Computed values

Calculations on the (112̄0) TbTlSe₂ surface [R3̄m] (6.2 Å film) with DFT-PBEsol yield a mean distance to the nearest neighbour of 2.862 Å, a distance between the film's outermost nuclei of 4.224 Å and a shortest distance between two atoms of 2.726 Å. Calculations on the (001) PtPd₈Sn₂ surface [Immm] (5.9 Å film) with DFT-r2SCAN yield a mean distance to the nearest neighbour of 2.670 Å, a distance between the film's outermost nuclei of 4.331 Å and a shortest distance between two atoms of 2.641 Å. Calculations on the (100) surface of CeCu2Si2 [I4/mmm] (6.0 Å film) with DFT-r2SCAN yield a mean distance to the nearest neighbour of 2.488 Å, a distance between the film's outermost nuclei of 4.229 Å and a shortest distance between two atoms of 2.325 Å. Calculations on the (100) SrAg₄Ge₂ surface [Cmmm] (8.8 Å film) with DFT-r2SCAN yield a mean distance to the nearest neighbour of 2.664 Å, a distance between the film's outermost nuclei of 6.659 Å and a shortest distance between two atoms of 2.414 Å. Calculations on the (112̄0) PdAuNiSn₂ surface [P3m1] (4.4 Å film) with DFT-r2SCAN yield a mean distance to the nearest neighbour of 2.633 Å, a distance between the film's outermost nuclei of 2.563 Å and a shortest distance between two atoms of 2.558 Å. Calculations on a (100) film of Rb2AuCuTe2 (about 8 Å thick (on the ordered crystal's own axes), with Tl for the outermost Rb) with DFT-PBEsol yield a mean distance to the nearest neighbour of 2.738 Å, a height between the outermost atoms of 4.298 Å and a distance from a replaced site to the nearest atom of the rest of the film of 3.248 Å. With DFT-r2SCAN, we obtain for the (010) surface of YScGe2 [Pmc21] (11.1 Å film) a mean distance to the nearest neighbour of 2.718 Å, a distance between the film's outermost nuclei of 9.899 Å and a shortest distance between two atoms of 2.554 Å. Calculations on the (010) Ga₅AlN₃Sb₃ surface [Cm] (5.6 Å film) with DFT-HSE06 yield a mean distance to the nearest neighbour of 2.062 Å, a distance between the film's outermost nuclei of 4.866 Å and a shortest distance between two atoms of 1.856 Å. Calculations on the (001) PtPS surface [P2₁3] (11.6 Å film) with DFT-r2SCAN yield a mean distance to the nearest neighbour of 2.222 Å, a distance between the film's outermost nuclei of 10.09 Å and a shortest distance between two atoms of 2.138 Å. With DFT-r2SCAN, we obtain for the (010) Ge₂Si₅C surface [Cm] (5.5 Å film) a mean distance to the nearest neighbour of 2.111 Å and a distance between the film's outermost nuclei of 4.399 Å. With DFT-r2SCAN, we obtain for the (112̄0) Sc₂AsS surface [R3̄m] (7.5 Å film) a mean distance to the nearest neighbour of 2.573 Å, a distance between the film's outermost nuclei of 6.107 Å and a shortest distance between two atoms of 2.508 Å. With DFT-HSE06, we obtain for the (001) ScSeS surface [C2/m] (10.1 Å film) a mean distance to the nearest neighbour of 2.456 Å, a distance between the film's outermost nuclei of 8.350 Å and a shortest distance between two atoms of 2.369 Å. With DFT-PBEsol, we obtain for a (101) film of NiAu2Zn3 (about 9 Å thick (on the ordered crystal's own axes), with Ag for the outermost Au) a mean distance to the nearest neighbour of 2.516 Å, a height between the outermost atoms of 7.421 Å and a distance from a replaced site to the nearest atom of the rest of the film of 2.638 Å. Calculations on the (110) Pt₄PdCu₄ surface [I4/mmm] (11.3 Å film) with DFT-r2SCAN yield a mean distance to the nearest neighbour of 2.608 Å, a distance between the film's outermost nuclei of 9.527 Å and a shortest distance between two atoms of 2.546 Å. With DFT-r2SCAN, we obtain for the (100) surface of Ti3Au4 [I4/mmm] (5.0 Å film) (remark: doubtful) a mean distance to the nearest neighbour of 2.700 Å, a distance between the film's outermost nuclei of 3.515 Å and a shortest distance between two atoms of 2.602 Å. With DFT-r2SCAN, we obtain for the (110) surface of ZrAg2In [P4mm] (4.5 Å film) a mean distance to the nearest neighbour of 2.843 Å, a distance between the film's outermost nuclei of 2.763 Å and a shortest distance between two atoms of 2.809 Å.